Simulation summary

We ran rev-vdW-DF2 on Co(CH2CHCH2)(CO)3 adsorbed on the Co(0001) surface (remark: a ligand is bound by another atom than usual) and found that its Co-O bond length within the adsorbate is 2.21 Å.